When Nb<sub>2</sub>CN (#194) is calculated with BEEF-vdW, the density of states within about 0.2 eV of the Fermi energy is 0.383 states/eV per atom.
We ran r²SCAN on TaAgZnIn (#99) (with the lattice vectors of ZrAgZnIn) and found that its density of states within about 0.2 eV of the Fermi energy is 0.324 states/eV per atom and its mean Fermi velocity ⟨v<sub>F</sub>⟩ is 5.380 10⁵ m/s.
When Hf2V2N3 (I4/mmm) is calculated with r²SCAN, the density of states within about 0.2 eV of the Fermi energy is 0.509 states/eV per atom.
When Ge<sub>3</sub>P<sub>4</sub> (#215) (with the lattice vectors of Si<sub>3</sub>P<sub>4</sub>) is calculated with LDA, the density of states within about 0.2 eV of the Fermi energy is 0.136 states/eV per atom.
When W<sub>2</sub>TaSi<sub>2</sub>C<sub>5</sub> (#156) is calculated with PBEsol+SOC, the density of states within about 0.2 eV of the Fermi energy is 0.323 states/eV per atom.
When TaV3CN (Imm2) (on the lattice of TaMo3CN) is calculated with OFR2, the density of states within about 0.2 eV of the Fermi energy is 0.962 states/eV per atom.
We ran r²SCAN on PdNiSb (#216) and found that its density of states within about 0.2 eV of the Fermi energy is 0.615 states/eV per atom, its mean Fermi velocity ⟨v<sub>F</sub>⟩ is 7.051 10⁵ m/s, its direction-averaged Drude plasma frequency is 7.021 eV and its (ρλ)_avg over directions is 7.332 10⁻¹⁶ Ω m².
When BAl3N2P2 (P3m1) is calculated with LDA, the density of states within about 0.2 eV of the Fermi energy is 0.107 states/eV per atom.